Computed values

When SrSiO3 [Pm-3m] (+1.5% uniaxial strain along [110]) is calculated with TM, the elastic strain energy is 2.782 meV atom⁻¹ and the uniaxial stress (tension positive) is 5.761 GPa.

When Sn3ZnO4 [Amm2, #38] (biaxial ε_∥ = -3%, (001) plane) is calculated with HSE06+D3 (remark: without LO-TO splitting), the highest Γ-point phonon frequency is 583 cm^-1.

We ran r2SCAN on L12 Pt3Al (-2.25% strain applied along the [111] axis) and found that its lowest zone-center optical phonon frequency (negative if imaginary) is 94.23 cm^-1.

When Ag2SiS3 [Cc] is calculated with r2SCAN, the electron effective mass m* is 0.23 m0.

We ran PET-OMat-S (machine-learned potential) on MgNa2SnSSe3 [Cm, #8] and found that its lowest zone-center optical phonon frequency (negative if imaginary) is 55.44 cm^-1.

When FeBiO4 [Cmmm] is calculated with HISS, the net spin moment is 0.83 Bohr magnetons per atom.

When Na2ZnOTe [P4/mmm] is calculated with vdW-DF2, the bulk elastic modulus is 37 GPa.

When CaYSeS [R3m, #160] is calculated with PBEsol, the bulk elastic modulus is 74 GPa.